Compound  Space group  Case  Functional  Remark  Result
LiPb2O6I  Fm-3m  -  TPSS  doubtful  direction-averaged hole mass m_h (harmonic mean) 1.732 mₑ
Mg5ZnO6  C2/m  -2.4% uniaxial strain along [100]  DFT (PBEsol)  -  calculated energy band gap 3.55 eV
Rh4SnAs  R-3m  -  DFT-LDA  -  near-Fermi-level density of states (DOS, window half-width ≈ 0.2 eV) 0.569 states/eV per atom
MgSiAs2O8  Amm2  -  TPSS  -  calculated energy band gap 2.45 eV